First-principles data

Cd5Mg3S8 (R3m) by r2SCAN meta-GGA -> volume 24.4 Å³/atom